{"formula": "SiO2(101) (α-cristobalite, OSiMe3: 2.4 nm⁻², OH: 2.4 nm⁻²)", "case": "C atom (in a molecule with no bond to the surface; bonded to 3 H and N; one of 6 alike) of intact adsorbed ZrCp(NMe2)3, surface coverage 0.61 nm⁻²", "xc": "r2SCAN+rVV10", "remark": "one of several forms of this termination", "shortest bond length C-H [Å]": 1.09, "longest bond length C-H [Å]": 1.10, "bond length C-N [Å]": 1.45, "height above the adsorbate-free surface's top heavy atom [Å]": 3.6}